Computed values

| Formula | Space group | System | Method | Remark | Result |
|---|---|---|---|---|---|
| Sn₃Ge₅ | Pm, No. 6 | under biaxial strain of -0.5% in the (001) plane | RPBE | - | electronic DOS in a window of about ±0.2 eV centered on the Fermi energy 0.135 states/eV per atom; strain energy E_s 0.432 meV atom⁻¹; mean in-plane stress (negative in compression) -0.464 GPa |
| PtCu2 | P-3m1 | - | AM05 | - | electronic DOS in a window of about ±0.2 eV centered on the Fermi energy 0.348 states/eV per atom; average Fermi velocity 8.351 10⁵ m/s |
| Zn₄SSe₃ | P4/mmm, No. 123 | - | PBEsol | doubtful | electronic DOS in a window of about ±0.2 eV centered on the Fermi energy 0.247 states/eV per atom |
| NbN (niobium mononitride) | P6₃mc, No. 186 | - | LDA (VWN) | - | electronic DOS in a window of about ±0.2 eV centered on the Fermi energy 0.297 states/eV per atom; average Fermi velocity 3.136 10⁵ m/s |
| P (phosphorus) | Cmce, No. 64 | under 2 GPa pressure | r²SCAN+D3(BJ) | doubtful: it relaxed to a cell whose proportions differ from the given one's by over 8% | electronic DOS in a window of about ±0.2 eV centered on the Fermi energy 0.024 states/eV per atom |
| C15 TiCo2 | Fd-3m | - | PBEsol | - | electronic DOS in a window of about ±0.2 eV centered on the Fermi energy 1.345 states/eV per atom |
| LaRu₂Cd₂B | P4/mmm, No. 123 | under biaxial strain of +3% in the (001) plane | PBE | - | electronic DOS in a window of about ±0.2 eV centered on the Fermi energy 0.562 states/eV per atom |
| CoAg₃Cu₂ | P4mm, No. 99 | under 1.5 GPa pressure | PBE | - | electronic DOS in a window of about ±0.2 eV centered on the Fermi energy 0.729 states/eV per atom; near-E_F spin polarization -58.09 %; largest on-site spin moment 1.641 μB |
| NaLiFe2P2 | P4mm | +1% biaxial strain in the (001) plane | revPBE | - | electronic DOS in a window of about ±0.2 eV centered on the Fermi energy 0.436 states/eV per atom |
| Sr2VTaO6 | P4/mmm | - | LAK | - | electronic DOS in a window of about ±0.2 eV centered on the Fermi energy 0.113 states/eV per atom; near-E_F spin polarization 100 %; largest on-site spin moment 1.794 μB |
| TaTiSi₂ | R3̄m, No. 166 | under biaxial strain of -3% in the (0001) plane | PBE | - | electronic DOS in a window of about ±0.2 eV centered on the Fermi energy 0.544 states/eV per atom; average Fermi velocity 4.331 10⁵ m/s |
| MoAs (molybdenum monoarsenide) | P6₃/mmc, No. 194 | - | LDA | - | electronic DOS in a window of about ±0.2 eV centered on the Fermi energy 0.520 states/eV per atom; average Fermi velocity 5.190 10⁵ m/s |
| MoRu | P6̄m2, No. 187 | - | LDA | - | electronic DOS in a window of about ±0.2 eV centered on the Fermi energy 0.898 states/eV per atom; average Fermi velocity 5.106 10⁵ m/s |
| Sr₂TiNbO₆ | P4/mmm, No. 123 | ε_[100] = +1.5%, uniaxial | r2SCAN | - | electronic DOS in a window of about ±0.2 eV centered on the Fermi energy 0.208 states/eV per atom |
| Al2Rh | P4/mmm | - | WC | - | electronic DOS in a window of about ±0.2 eV centered on the Fermi energy 0.419 states/eV per atom; average Fermi velocity 7.275 10⁵ m/s |
| CuSe₃ | P4/mmm, No. 123 | - | PBE | doubtful | electronic DOS in a window of about ±0.2 eV centered on the Fermi energy 0.362 states/eV per atom; average Fermi velocity 11.69 10⁵ m/s |